Computed values

## orthorhombic ordered PtGe0.5Si0.5 (space group Pmc21, #26)
LAK results
remark: doubtful: it includes the strain energy of another functional's geometry
heat of formation: -0.47 eV atom⁻¹

## NbTeF2 (space group P4/mmm)
DFT (PBEsol) results
heat of formation: -1.77 eV atom⁻¹

## BiScO3 (space group R3c)
PW91 results
remark: doubtful: it includes the strain energy of another functional's geometry
heat of formation: -2.39 eV atom⁻¹

## monoclinic Mn2Fe3 (space group C2/m, #12)
DFT (PBEsol) results
remark: doubtful: it includes the strain energy of another functional's geometry
heat of formation: 0.09 eV atom⁻¹

## orthorhombic YScGaN3 (space group Imm2, #44)
DFT (PBE) results
heat of formation: -1.16 eV atom⁻¹

## rhombohedral ordered Ga1.5Al0.5O3 (space group R32, #155), R32 ordering, 50% unlike pairs
revPBE results
remark: doubtful: it includes the strain energy of another functional's geometry
heat of formation: -1.91 eV atom⁻¹

## rhombohedral GdCu3Ga7 (space group R-3c, #167)
PBE+U results
heat of formation: -0.26 eV atom⁻¹

## cubic La3Mg (space group Pm-3m, #221)
r2SCAN meta-GGA results
remark: doubtful: it includes the strain energy of another functional's geometry
heat of formation: -0.03 eV atom⁻¹

## trigonal MnNbAs2 (space group P-3m1, #164)
DFT (PBE) results
heat of formation: -0.43 eV atom⁻¹

## Fe4Co2PtNi (space group Amm2)
PET-OMat-S (machine-learned potential) results
heat of formation: -0.04 eV atom⁻¹

## tetragonal Au2PbGeSe4 (space group I-4, #82)
DFT (PBE) results
remark: doubtful: it includes the strain energy of another functional's geometry
heat of formation: -0.12 eV atom⁻¹

## trigonal Hf3PtS3Se5 (space group P3m1, #156)
PBE+D3(BJ) results
heat of formation: -1.22 eV atom⁻¹